Simulation summary

Q: What does WC give for Co substituting for Pt in La2PtAuZn4 (Amm2) (1 in 4)?
A: The DOS near E_F (about ±0.4 eV) is 0.556 states/eV per atom.